First-principles data

aqueous [Co(HSO4)(H2O)5]⁺, octahedral, quartet, ligand bound by 1 sulfuryl O, protonated at sulfuryl O; ligand, in any protonation state: sulfate; B3LYP-D4/C-PCM with 12 explicit outer waters; mean bond length from Co to the ligand's sulfuryl O: 2.137 Å; average cobalt–water bond length: 2.136 Å; number of hydrogen bonds donated to outer-sphere water molecules: 10; number of hydrogen bonds accepted from outer-sphere water molecules: 6
clean (110) surface of NiAl, reaction HfCl4 → HfCl3* + Cl* at a full inhibitor layer of aniline (bound by aniline → C6H6N* + ½ H2; 4.3 per nm²), 10 Pa gas pressure, 0.92 nm² cell; transition-state theory on rev-vdW-DF2//r²SCAN+rVV10 (remark: not checked against measurements; the inhibitors move aside, over an unknown barrier; the product can fall back, so it assumes a further step that takes 1 s; the top may be a constrained point on the way into the layer; with estimated vibrations); log10 of the net rate per site in s⁻¹ at 150 °C, ignoring competing reactions: -19.0; log10 of the net rate per site in s⁻¹ at 250 °C, ignoring competing reactions: -17.7; log10 of the net rate per site in s⁻¹ at 350 °C, ignoring competing reactions: -16.9
tetragonal titanium nitride Ti₂N (P4₂/mnm), Ti vacancy diffusion, native-atom diffusion, not impurity diffusion; r²SCAN (remark: not checked against measurements; activation energies built on it missed their lab check); migration barrier in all three dimensions: 2.41 eV
H-terminated Si₀.₅Ge₀.₅(100)-(2×1) with one H per dimer atom, reaction Si-H* + AlMe2(OiPr) → Si-AlMe(OiPr)* + CH4 (ligand exchange on a hydrogen-ended surface), cell cross-section 1.22 nm² parallel to the surface; ωB97M-V//r²SCAN+rVV10 with a CCSD(T) cluster correction (remark: not checked against measurements; one random arrangement of the alloy); E_ads before reaction (negative = bound): -0.64 eV; energy of the separated products relative to the separated reactants: -0.86 eV; energy of reaction from isolated reactants to adsorbed products, before any product desorbs: -1.08 eV; E_des of the gaseous product: 0.22 eV
reaction Ti(N(CH3)2)(Cp)* → Ti(N(CH3)2)* + (Cp)* on Al-terminated γ-TiAl(110); harmonic transition-state theory on r²SCAN+rVV10//rev-vdW-DF2 (remark: the same calculation in rev-vdW-DF2 missed its lab check on barriers; the energy of spin polarization is rev-vdW-DF2's; the slab's lower magnetic state isn't used); log10(k_f/s⁻¹) at 200 °C: -10.7; log10(k_f/s⁻¹) at 300 °C: -6.4; log10(k_f/s⁻¹) at 400 °C: -3.3; log10 of the backward rate constant in site⁻¹ s⁻¹ at 300 °C and unit coverages: 8.0
single silicon atom adsorbed on the Si/Zr-terminated (001) facet of ZrSi₂ in the C49 structure, ideal bulk-truncated surface; r²SCAN (remark: this method missed its lab check on pure metals' adatoms; a lower path may exist; uses lower magnetic states in which it wasn't relaxed; this ideal face wouldn't be stable in equilibrium); migration barrier perpendicular to [100]: 1.92 eV; migration barrier across [100] relative to the lowest metastable state on the path: 1.63 eV
In-As bond oxidation in an aqueous medium with H₂O₂ as the oxidizing agent (InAs represented by an InCl₂(H₂O)-AsH₂ cluster), explicit solvation by 3 extra waters, 1 molar etchant, oxidation in more than one elementary step; ωB97M-V/SMD//B3LYP-D4 (remark: this method missed its lab check; includes the metal's uptake of water; the metal may hold too few waters); complexation free energy at 25 °C (reactant complex minus separated reactants): 15.1 kJ mol⁻¹; Gibbs energy of the intermediate relative to the separated reactants (with the bond whole and no new group other than water on the metal after the oxidant has split, 25 °C): -252.6 kJ/mol; free energy of the product complex with respect to the isolated reactants at 25 °C: -261.8 kJ mol⁻¹
formation of the loosely bound complex Si(NH₃)⁻ and a free F atom by DEA to SiF(NH₃) in the gas phase; CCSD(T)//ωB97X-D3(BJ) (remark: not checked against measurements); E_th (thermochemical, 0 K): 5.15 eV
dimerized Si(100) (2×1) with a monolayer of Cl, one on each dimer atom, C atom (bonded to H, C and N; one of 2 alike) of intact adsorbed imidazole, adsorbate coverage of 0.85 per nm²; PBEsol ΔSCF on r²SCAN+rVV10 geometries (remark: not checked against measurements; a bond of the surface opens; less sure, as electrons probably drifted into a level that the hole pulls down); core-level C 1s binding-energy shift (relative to C bonded to H, C and N in gaseous imidazole, 1.37 and 1.37 Å from its heavy neighbours): 0.80 eV
Ir (Fm-3m), in uniaxial strain normal to (110), lateral lattice held; r²SCAN; spacing of the Ir-Ir neighbours stretched most by the load at 0% strain in tension: 2.718 Å; spacing of the Ir-Ir neighbours stretched most by the load at 1.2% strain in tension: 2.750 Å; spacing of the Ir-Ir neighbours stretched most by the load at 3% strain in tension: 2.799 Å; spacing of the Ir-Ir neighbours stretched most by the load at 6% strain in tension: 2.881 Å; spacing of the Ir-Ir neighbours stretched most by the load at 9% strain in tension: 2.962 Å
gaseous Co(CO)(NO), name: carbonyl(nitrosyl)cobalt; r²SCAN-D4//ωB97X-D3(BJ) (remark: not checked against measurements; not a one-electron transition, so may not be a spectrum's first strong band); anion VDE: 2.06 eV
amorphous Al₂O₃ with 7.2 F/nm², reaction Al* + 3 F* + 3 Si(CH3)3(OCH3)(g) → Al vacancy + Al(OCH3)3(g) + 3 SiF(CH3)3(g) at a top Al atom (originally bonded to 2 O and 2 F), simulation cell with a 1.11 nm² cross-section parallel to the surface; r²SCAN+rVV10 (remark: this method missed its lab check on which materials etch; one patch of a glass that a learned potential made; the surface is metastable, as it has a lower form); overall reaction energy per removed atom: 3.24 eV
Si3N4 (P63/m), cleavage on the (11-20) plane, β-Si3N4-type structure, a cut that shares one atomic plane's atoms between the two sides, with N outermost on both sides; PBEsol on rescaled r²SCAN geometries (remark: not checked against measurements; this cut was chosen for its relaxed work, and a flat one may break fewer bonds); rigid decohesion energy (sum over both surfaces, no relaxation): 7.49 J/m²; peak cohesive stress in unrelaxed cleavage, approximated by the stress at r2SCAN's peak-stress opening: 56.8 GPa
bare TiN(100), reaction [C6H5N]H* + MoF6 → [C6H5N]MoF5* + HF at a full inhibitor layer of aniline (bound by aniline → C6H6N* + ½ H2; 4.5 per nm²), 1.78 nm² cell; r²SCAN+rVV10 (remark: not checked against measurements; from a constrained structure, not a true saddle; the top may be a constrained point on the way into the layer); transition-state energy relative to the separated reactants: 0.53 eV
m-ZrO₂(1̄11) hydroxylated with 4.5 bridging OH nm⁻², HfCl4 adsorbed on a full inhibitor layer of (dimethylamino)trimethylsilane (bound by SiMe3(NMe2) + H* → SiC3H9* + C2H7N; 3.0 per nm²), 10 Pa gas pressure, 1.33 nm² cell; transition-state theory on HSE06-D3(BJ)//r²SCAN+rVV10 (remark: not checked against measurements; with estimated vibrations); log10(θ) at adsorption-desorption equilibrium for the intact molecule, 250 °C, reactions ignored: -9.0
H-passivated GaN(0001), neutral In atom on Ga's site, θ_H = 0.75 ML, cell area 1.05 nm²; rev-vdW-DF2//r²SCAN+rVV10 (remark: r2SCAN+rVV10 missed its lab check); segregation energy from the fifth atomic layer to the top atomic layer (a covered site) (negative if favourable): -0.42 eV; segregation energy from the fifth atomic layer to the top atomic layer (a threefold site) (negative if favourable): -0.18 eV; fifth-to-third atomic layer segregation energy ΔE_seg (negative when energetically favored): -0.01 eV
sphalerite-type GaN with Ca and Si occupying 16.7% and 16.7% of the cation sublattice, respectively, σ = 0, single SQS configuration, Ga₃₂Ca₈Si₈N₄₈; PBEsol (remark: not checked against measurements); energy relative to the wurtzite phase: 29.1 meV per formula unit
bare, unpassivated amorphous InGaZnO₄, surface Zn atom (bonded to 3 O, and to N of the adsorbate; 1.6 Å below the adsorbate-free surface's top heavy atom) beside intact adsorbed HNMe2, adsorbate coverage of 0.86 per nm²; r²SCAN ΔSCF on r²SCAN+rVV10 geometries (remark: its lab check passed, but had no case like this; one small patch, and a learned potential made the glass); Zn 2p3/2 BE shift from the substrate signal: 0.17 eV; initial-state contribution to the substrate-referenced zinc 2p3/2 binding-energy shift: 0.11 eV; final-state relaxation term in BE(Zn 2p3/2) − BE(substrate Zn 2p3/2): 0.06 eV
bixbyite In2O3 (Ia-3), Fe on In's site, S6-symmetric In site, neutral, 5 unpaired electrons, 1e20 defects/cm³; HSE06 (partly with r²SCAN force constants) + T-matrix and Boltzmann transport (remark: the same calculation in r2SCAN missed its lab check; leaves out scattering by the defect's spin or reorientation); mean phonon-defect scattering rate at 0.5 THz (force-constant perturbation only): 0.0012 ns⁻¹; mean phonon-defect scattering rate at 1 THz (force-constant perturbation only): 0.020 ns⁻¹; mean phonon-defect scattering rate at 1.5 THz (force-constant perturbation only): 0.11 ns⁻¹; mean phonon-defect scattering rate at 2 THz (force-constant perturbation only): 0.44 ns⁻¹; mean phonon-defect scattering rate at 3 THz (force-constant perturbation only): 6.6 ns⁻¹; mean phonon-defect scattering rate at 4 THz (force-constant perturbation only): 23 ns⁻¹
gas-phase reaction Ti(tBu)(OMe)3 → TiH(OMe)3 + Me2C=CH2; r²SCAN-D4//PBE0-D3(BJ) (remark: not checked against measurements); reaction enthalpy change, ΔH_rxn (298 K): 111.8 kJ mol⁻¹
adsorbate-free Ru(0001), band of the symmetric C-H stretch of CH3 bonded to Si (one mode per cell) at the reacting site before the step Cl* + SiMe3* → SiMe3Cl (earlier: SiMe3Cl dissociates at its bond to Cl), cell covering 1.0 square nanometres; r²SCAN+rVV10; average bond length for the stretching mode: 1.096 Å; Cartesian force constant of the bonded pair projected onto the bond axis: 29.8 eV/Å²
gaseous LaO(OH)⁻, doublet, anion of: hydroxooxolanthanum; ωB97X-D3(BJ); harmonic frequency 1 of 6 (lowest to highest): 148 cm-1; harmonic frequency 2 of 6 (lowest to highest): 342 cm-1; harmonic frequency 3 of 6 (lowest to highest): 393 cm-1; harmonic frequency 4 of 6 (lowest to highest): 456 cm-1; harmonic frequency 5 of 6 (lowest to highest): 734 cm-1; harmonic frequency 6 of 6 (lowest to highest): 3942 cm-1
β-Ga2O3 (C2/m), Al on Ga's site next to interstitial H, charge +1, at a 6-fold site of Ga, Cs symmetry; PBEsol at r²SCAN's lattice; d(H–O) at the defect: 0.990 Å; H···O distance from the defect H atom to the nearest acceptor it points toward: 2.17 Å; average Al–O bond length over 3 bonds to the defect Al: 1.893 Å
bare C54-TiSi2(001), HfCl4 adsorbed on a full inhibitor layer of bis(dimethylamino)dimethylsilane (bound by SiMe2(NMe2)2 → SiC4H12N* + C2H6N*; 1.3 per nm²), 1.57 nm² cell, gas at 10 Pa; transition-state theory on r²SCAN+rVV10 (remark: not checked against measurements; it binds more strongly between the inhibitors; the slab has a lower form; with estimated vibrations); log10(θ) at adsorption-desorption equilibrium for the intact molecule, 250 °C, reactions ignored: -10.2
O-vacancy defect in a-In-Ga-Zn-O of metal composition In:Ga:Zn = 5:1:6 (atomic), average over samples; r²SCAN + transition-state theory (remark: a learned potential made the glass; not checked against measurements); activation energy E_a for diffusion of the defect with charge +2 between 100 and 400 °C: 1.17 eV
reaction RhF* → Rh* + F* on Rh(111) precovered with 9.9 AlF per nm², 1.01 nm² of surface per periodic cell; RPBE//rev-vdW-DF2 (remark: this method puts whole depositions too far uphill; the layer rearranges into a higher form than its reference, and a lower one may exist; an adsorbed state may be short-lived); energy change of the surface reaction, each species adsorbed on its own: 0.98 eV
gas-phase reaction MoO(OiPr)4 → MoO(OH)(OiPr)3 + propene; PBE0-D3(BJ) (remark: not checked against measurements); reaction enthalpy change, ΔH_rxn (298 K): 82.4 kJ mol⁻¹; molar reaction entropy Δ_rS_m at 298 K and 1 bar: 193 J/(mol K)
the gas-phase dissociative ionization e⁻ + RhHF2 → RhF2 + H⁺ + 2 e⁻; ωB97M-V//ωB97X-D3(BJ) (remark: not checked against measurements); E_th (thermochemical, 0 K): 15.44 eV
monoclinic HfO2 (P21/c), S on O's site, charge +3, spin 1/2, on the O site with 3 Hf at a mean 2.08 Å, about C1 symmetry, nucleus: Hf with 7 O at 2.02 to 2.24 Å and 1 S at 3.23 Å, 3.23 Å from the atom with the most spin; PBEsol on HSE06 geometries (remark: this charge is never the stable one); spin density integrated over the atom's Voronoi cell: 0.004 electrons
Nb₂O₅ with an amorphous structure, one H2 molecule; PBE0-D3(BJ) on r²SCAN+rVV10 geometries (remark: not checked against measurements; a learned potential made the glass); E_sol (most stable site, vs. free gas, < 0 if bound, median of 5 cells): -0.20 eV
wet-etch step in which aqueous OH⁻ cleaves Ge(OH)₃-Cl at the Ge-Cl bond, associative attack at 1 molar etchant, with 3 more water molecules included explicitly; DLPNO-CCSD(T)/CBS//B3LYP-D4 plus ωB97M-V/SMD solvation (remark: this method missed its lab check); Gibbs free energy of activation ΔG‡ at 25 °C for the greatest climb from the reactants or any previously reached minimum: 51.6 kJ mol⁻¹; per-bond log10 TST rate (rate in s⁻¹) for 1 M etchant at T = 25 °C: 3.8
one Cu atom on free-standing monolayer graphene with a pore from four removed atoms (one C and its three nearest neighbours) edged by 6 atoms each bearing one H, TS for passing through the sheet; r²SCAN+rVV10; sheet deformation energy: 0.89 eV